PBEsol+D3(BJ) run on Au2HgSnS2Te2 in Fmm2 finished: volume = 27 Å³/atom
PBE+U run on Eu3Fe2O5 in C2/m finished: volume = 15 Å³/atom
r2SCAN run on MnAl in P4/mmm, uniaxial strain ε = -0.75% along [001] finished: volume = 13 Å³/atom
SG4 run on NbPtCu4 in F-43m, +2.4% equibiaxial strain in (001) finished: volume = 13 Å³/atom